Calculated properties

Sr5AuZn4 (space group P4/mmm) was studied in r²SCAN, where its Sr–Au nearest-neighbor distance equals 3.31 Å and its Sr–Zn nearest-neighbor distance equals 3.34 Å.